First-principles data

With r2SCAN meta-GGA, we obtain for Hf0.25Zr0.75O2 with the monoclinic P21/c structure and 3.12% cationic substitution by Ge (no applied stress, one SQS realization with cell contents Zr24Hf7GeO64) (remark: not checked against measurements) a shortest pseudocubic lattice parameter of 5.138 angstrom, a bpc (apc ≤ bpc ≤ cpc) of 5.186 angstrom and a long-axis lattice parameter of the pseudocubic cell of 5.341 angstrom.
With DFT-LDA, we obtain for P21/c ZrO2 with 6.25% of the cations replaced by Al and 6.25% by Ta (+2% biaxial strain relative to the polar phase's (001) plane, lowest-energy orientation for this phase, one Zr28Al2Ta2O64 SQS cell) (remark: not checked against measurements) a shortest pseudocubic lattice parameter of 5.065 angstrom, a bpc (apc ≤ bpc ≤ cpc) of 5.076 angstrom and a long-axis lattice parameter of the pseudocubic cell of 5.312 angstrom.
With DFT (PBEsol), we obtain for tetragonal (P42/nmc) Hf0.5Zr0.5O2 with Ce on 6.25% of the cation sites (clamped to the polar phase's (001) plane at -2% biaxial strain, in its own lowest orientation, one quasi-random Hf15Zr15Ce2O64 cell) (remark: not checked against measurements) a shortest pseudocubic lattice parameter of 4.960 angstrom, a bpc (apc ≤ bpc ≤ cpc) of 5.124 angstrom and a long-axis lattice parameter of the pseudocubic cell of 5.155 angstrom.
Calculations on V/N co-substituted tetragonal HfO2 of space group P42/nmc, with V on 6.25% of cation sites and N on 3.12% of anion sites (no applied stress, one SQS realization with cell contents Hf30V2O62N2) with DFT (PBEsol) (remark: not checked against measurements) yield a shortest pseudocubic lattice parameter of 5.043 angstrom, a bpc (apc ≤ bpc ≤ cpc) of 5.044 angstrom and a long-axis lattice parameter of the pseudocubic cell of 5.182 angstrom.
With DFT-LDA, we obtain for antipolar Pbca-HfO2 with 6.25% of the host cations replaced by scandium and 1.56% of the oxygen sites left vacant to compensate (no applied stress, one SQS realization with cell contents Hf30Sc2O63) (remark: not checked against measurements) a shortest pseudocubic lattice parameter of 4.949 angstrom, a bpc (apc ≤ bpc ≤ cpc) of 5.013 angstrom and a long-axis lattice parameter of the pseudocubic cell of 5.170 angstrom.
With DFT (PBEsol), we obtain for Ge-substituted Hf0.5Zr0.5O2 in the antipolar orthorhombic Pbca structure (3.12% of cation sites) with uncompensated vacancies on 3.12% of the O sublattice (no applied stress, one SQS realization with cell contents Zr16Hf15GeO62) (remark: not checked against measurements) a shortest pseudocubic lattice parameter of 4.997 angstrom, a bpc (apc ≤ bpc ≤ cpc) of 5.070 angstrom and a long-axis lattice parameter of the pseudocubic cell of 5.235 angstrom.
Calculations on Gd-doped monoclinic Hf0.5Zr0.5O2 (P21/c) with Gd on 6.25% of cation sites and charge-compensating vacancies on 1.56% of O sites (0% biaxial strain relative to the polar phase's (001) plane, lowest-energy orientation for this phase, one Hf15Zr15Gd2O63 SQS cell) with DFT-LDA (remark: not checked against measurements) yield a shortest pseudocubic lattice parameter of 5.015 angstrom, a bpc (apc ≤ bpc ≤ cpc) of 5.213 angstrom and a long-axis lattice parameter of the pseudocubic cell of 5.257 angstrom.
Calculations on antipolar Pbca-HfO2 with 3.12% of the host cations replaced by calcium and 1.56% of the oxygen sites left vacant to compensate (no applied stress, one SQS realization with cell contents Hf31CaO63) with r2SCAN+rVV10 (remark: not checked against measurements) yield a shortest pseudocubic lattice parameter of 4.995 angstrom, a bpc (apc ≤ bpc ≤ cpc) of 5.069 angstrom and a long-axis lattice parameter of the pseudocubic cell of 5.226 angstrom.
With DFT-LDA, we obtain for P21/c ZrO2 with 6.25% of the cations replaced by Y and 6.25% by Ta (no applied stress, one SQS realization with cell contents Zr28Y2Ta2O64) (remark: not checked against measurements) a shortest pseudocubic lattice parameter of 5.091 angstrom, a bpc (apc ≤ bpc ≤ cpc) of 5.188 angstrom and a long-axis lattice parameter of the pseudocubic cell of 5.241 angstrom.
With r2SCAN meta-GGA, we obtain for La-doped tetragonal (P42/nmc) Hf0.5Zr0.5O2 with La on 12.5% of cation sites and compensating vacancies on 3.12% of O sites (-2% biaxial strain relative to the polar phase's (001) plane, lowest-energy orientation for this phase, one Hf14Zr14La4O62 SQS cell) (remark: not checked against measurements; the tetragonal cell is distorted, and is tetragonal only on average) a shortest pseudocubic lattice parameter of 5.023 angstrom, a bpc (apc ≤ bpc ≤ cpc) of 5.202 angstrom and a long-axis lattice parameter of the pseudocubic cell of 5.244 angstrom.
Calculations on antipolar Pbca-Hf0.5Zr0.5O2 with 6.25% of the host cations replaced by yttrium and 1.56% of the oxygen sites left vacant to compensate (-2% biaxial strain relative to the polar phase's (111) plane, lowest-energy orientation for this phase, one Hf15Zr15Y2O63 SQS cell) with r2SCAN meta-GGA (remark: not checked against measurements) yield a shortest pseudocubic lattice parameter of 5.007 angstrom, a bpc (apc ≤ bpc ≤ cpc) of 5.074 angstrom and a long-axis lattice parameter of the pseudocubic cell of 5.225 angstrom.
Calculations on tetragonal (P42/nmc) Hf0.5Zr0.5O2 co-doped with 6.25 at.% La and 6.25 at.% P (cation basis) (no applied stress, one SQS realization with cell contents Hf14Zr14La2P2O64) with DFT (PBEsol) (remark: not checked against measurements; the tetragonal cell is distorted, and is tetragonal only on average) yield a shortest pseudocubic lattice parameter of 5.095 angstrom, a bpc (apc ≤ bpc ≤ cpc) of 5.121 angstrom and a long-axis lattice parameter of the pseudocubic cell of 5.199 angstrom.
With DFT (PBEsol), we obtain for the orthorhombic antipolar polymorph of HfO2 with Pbca symmetry (epitaxially strained to the (101) plane of the polar phase at -1% biaxial strain, in its own lowest-energy orientation) (remark: not checked against measurements) a shortest pseudocubic lattice parameter of 4.968 angstrom, a bpc (apc ≤ bpc ≤ cpc) of 5.036 angstrom and a long-axis lattice parameter of the pseudocubic cell of 5.211 angstrom.
Calculations on HfO2 in the tetragonal P42/nmc phase with 6.25% cerium substitution on the cation sublattice (-2% biaxial strain relative to the polar phase's (001) plane, lowest-energy orientation for this phase, one Hf30Ce2O64 SQS cell) with DFT-LDA (remark: not checked against measurements) yield a shortest pseudocubic lattice parameter of 4.906 angstrom, a bpc (apc ≤ bpc ≤ cpc) of 5.096 angstrom and a long-axis lattice parameter of the pseudocubic cell of 5.131 angstrom.
Calculations on the nonpolar Pbcn phase of HfO2 with 12.5% cation-site Sc and 6.25% anion-site F substitution (no applied stress, one SQS realization with cell contents Hf28Sc4O60F4) with r2SCAN meta-GGA (remark: not checked against measurements) yield a shortest pseudocubic lattice parameter of 4.904 angstrom, a bpc (apc ≤ bpc ≤ cpc) of 5.230 angstrom and a long-axis lattice parameter of the pseudocubic cell of 5.738 angstrom.
With r2SCAN meta-GGA, we obtain for monoclinic (P21/c) HfO2 with Tb on 12.5% of the cation sites and compensating vacancies on 3.12% of the O sites (stress-free, one quasi-random Hf28Tb4O62 cell) (remark: not checked against measurements) a shortest pseudocubic lattice parameter of 5.165 angstrom, a bpc (apc ≤ bpc ≤ cpc) of 5.211 angstrom and a long-axis lattice parameter of the pseudocubic cell of 5.327 angstrom.
Calculations on antipolar Pbca-HfO2 with 3.12% of the host cations replaced by strontium and 1.56% of the oxygen sites left vacant to compensate (0% biaxial strain relative to the polar phase's (111) plane, lowest-energy orientation for this phase, one Hf31SrO63 SQS cell) with DFT (PBEsol) (remark: not checked against measurements) yield a shortest pseudocubic lattice parameter of 5.012 angstrom, a bpc (apc ≤ bpc ≤ cpc) of 5.071 angstrom and a long-axis lattice parameter of the pseudocubic cell of 5.237 angstrom.
With DFT (PBEsol), we obtain for ZrO2 with the monoclinic P21/c structure and 12.5% cationic substitution by Ti (+2% biaxial strain relative to the polar phase's (001) plane, lowest-energy orientation for this phase, one Zr28Ti4O64 SQS cell) (remark: not checked against measurements) a shortest pseudocubic lattice parameter of 5.105 angstrom, a bpc (apc ≤ bpc ≤ cpc) of 5.107 angstrom and a long-axis lattice parameter of the pseudocubic cell of 5.346 angstrom.
With r2SCAN+rVV10, we obtain for Hf0.5Zr0.5O2 in the tetragonal P42/nmc phase with 12.5% cerium substitution on the cation sublattice (+2% biaxial strain relative to the polar phase's (111) plane, lowest-energy orientation for this phase, one Hf14Zr14Ce4O64 SQS cell) (remark: not checked against measurements; the tetragonal cell is distorted, and is tetragonal only on average) a shortest pseudocubic lattice parameter of 5.139 angstrom, a bpc (apc ≤ bpc ≤ cpc) of 5.157 angstrom and a long-axis lattice parameter of the pseudocubic cell of 5.259 angstrom.
With r2SCAN meta-GGA, we obtain for tetragonal (P42/nmc) ZrO2 co-doped with 3.12 at.% Sr and 3.12 at.% Mo (cation basis) (no applied stress, one SQS realization with cell contents Zr30SrMoO64) (remark: not checked against measurements) a shortest pseudocubic lattice parameter of 5.109 angstrom, a bpc (apc ≤ bpc ≤ cpc) of 5.119 angstrom and a long-axis lattice parameter of the pseudocubic cell of 5.245 angstrom.
With r2SCAN+rVV10, we obtain for monoclinic HfO2, space group P21/c, anion-doped with nitrogen (3.12% of anion sites) and containing 1.56% compensating oxygen vacancies (in-plane lattice fixed to that of the (111)-oriented polar phase under +2% biaxial strain, own lowest-energy orientation, Hf32O61N2 supercell) (remark: not checked against measurements) a shortest pseudocubic lattice parameter of 4.941 angstrom, a bpc (apc ≤ bpc ≤ cpc) of 5.107 angstrom and a long-axis lattice parameter of the pseudocubic cell of 5.297 angstrom.
Calculations on P21/c ZrO2 with 12.5% of the cations replaced by Ga and 12.5% by Nb (no applied stress, one SQS realization with cell contents Zr24Ga4Nb4O64) with DFT-LDA (remark: not checked against measurements) yield a shortest pseudocubic lattice parameter of 5.035 angstrom, a bpc (apc ≤ bpc ≤ cpc) of 5.092 angstrom and a long-axis lattice parameter of the pseudocubic cell of 5.245 angstrom.
With DFT-LDA, we obtain for polar orthorhombic (Pca21) Hf0.5Zr0.5O2 with Al on 6.25% of the cation sites and compensating vacancies on 1.56% of the O sites (clamped to the polar phase's (111) plane at -1% biaxial strain, in its own lowest orientation, one quasi-random Hf15Zr15Al2O63 cell) (remark: not checked against measurements) a shortest pseudocubic lattice parameter of 4.971 angstrom, a bpc (apc ≤ bpc ≤ cpc) of 4.980 angstrom and a long-axis lattice parameter of the pseudocubic cell of 5.157 angstrom.
Calculations on La/F co-substituted tetragonal ZrO2 of space group P42/nmc, with La on 12.5% of cation sites and F on 6.25% of anion sites (no applied stress, one SQS realization with cell contents Zr28La4O60F4) with DFT-LDA (remark: not checked against measurements; the tetragonal cell is distorted, and is tetragonal only on average) yield a shortest pseudocubic lattice parameter of 5.129 angstrom, a bpc (apc ≤ bpc ≤ cpc) of 5.130 angstrom and a long-axis lattice parameter of the pseudocubic cell of 5.170 angstrom.
Calculations on Zn-doped monoclinic Hf0.5Zr0.5O2 (P21/c) with Zn on 3.12% of cation sites and charge-compensating vacancies on 1.56% of O sites (0% biaxial strain relative to the polar phase's (111) plane, lowest-energy orientation for this phase, one Zr16Hf15ZnO63 SQS cell) with DFT-LDA (remark: not checked against measurements; the monoclinic phase is strongly distorted) yield a shortest pseudocubic lattice parameter of 5.025 angstrom, a bpc (apc ≤ bpc ≤ cpc) of 5.130 angstrom and a long-axis lattice parameter of the pseudocubic cell of 5.324 angstrom.
With r2SCAN meta-GGA, we obtain for monoclinic (P21/c) HfO2 with La on 12.5% of the cation sites and compensating vacancies on 3.12% of the O sites (stress-free, one quasi-random Hf28La4O62 cell) (remark: not checked against measurements) a shortest pseudocubic lattice parameter of 5.198 angstrom, a bpc (apc ≤ bpc ≤ cpc) of 5.236 angstrom and a long-axis lattice parameter of the pseudocubic cell of 5.354 angstrom.
Calculations on Pca2₁ ZrO2 with 6.25% Sc on cation sites, compensated by vacancies on 1.56% of O sites (-3% biaxial strain relative to the polar phase's (001) plane, lowest-energy orientation for this phase, one Zr30Sc2O63 SQS cell) with DFT-LDA (remark: not checked against measurements) yield a shortest pseudocubic lattice parameter of 4.865 angstrom, a bpc (apc ≤ bpc ≤ cpc) of 5.045 angstrom and a long-axis lattice parameter of the pseudocubic cell of 5.269 angstrom.
With DFT-LDA, we obtain for Gd-doped tetragonal (P42/nmc) ZrO2 with Gd on 12.5% of cation sites and compensating vacancies on 3.12% of O sites (no applied stress, one SQS realization with cell contents Zr28Gd4O62) (remark: not checked against measurements) a shortest pseudocubic lattice parameter of 5.078 angstrom, a bpc (apc ≤ bpc ≤ cpc) of 5.082 angstrom and a long-axis lattice parameter of the pseudocubic cell of 5.099 angstrom.
With r2SCAN+rVV10, we obtain for HfO2 in the antipolar Pbca phase with W substituting on 6.25% of cation sites and cation vacancies on 3.12% of cation sites compensating the charge (no applied stress, one SQS realization with cell contents Hf29W2O64) (remark: not checked against measurements) a shortest pseudocubic lattice parameter of 4.974 angstrom, a bpc (apc ≤ bpc ≤ cpc) of 5.038 angstrom and a long-axis lattice parameter of the pseudocubic cell of 5.207 angstrom.
Calculations on P21/c HfO2 with 12.5% of the cations replaced by Ga and 12.5% by Nb (no applied stress, one SQS realization with cell contents Hf24Ga4Nb4O64) with DFT (PBEsol) (remark: not checked against measurements) yield a shortest pseudocubic lattice parameter of 5.054 angstrom, a bpc (apc ≤ bpc ≤ cpc) of 5.098 angstrom and a long-axis lattice parameter of the pseudocubic cell of 5.277 angstrom.
Calculations on Ga-doped tetragonal (P42/nmc) Hf0.5Zr0.5O2 with Ga on 12.5% of cation sites and compensating vacancies on 3.12% of O sites (no applied stress, one SQS realization with cell contents Hf14Zr14Ga4O62) with DFT-LDA (remark: not checked against measurements; the tetragonal cell is distorted, and is tetragonal only on average) yield a shortest pseudocubic lattice parameter of 5.001 angstrom, a bpc (apc ≤ bpc ≤ cpc) of 5.027 angstrom and a long-axis lattice parameter of the pseudocubic cell of 5.087 angstrom.
With DFT (PBEsol), we obtain for (Al, Ga)-codoped ZrO2 in the antipolar Pbca structure (6.25% and 6.25% cation substitution, respectively, with compensating vacancies at 3.12% of O sites) (no applied stress, one SQS realization with cell contents Zr28Al2Ga2O62) (remark: not checked against measurements) a shortest pseudocubic lattice parameter of 5.023 angstrom, a bpc (apc ≤ bpc ≤ cpc) of 5.051 angstrom and a long-axis lattice parameter of the pseudocubic cell of 5.180 angstrom.